Simulation summary

| compound | symmetry | theory | remark | ΔH$_{mix}$ relative to CsSnBr$_{3}$ (Pm$\bar{3}$m) and RbSnBr$_{3}$ (Pm$\bar{3}$m) [meV/atom] |
|---|---|---|---|---|
| Cs2RbSn3Br9 | P-3m1 | revPBE | doubtful: it includes the strain energy of another functional's geometry | 0.058 |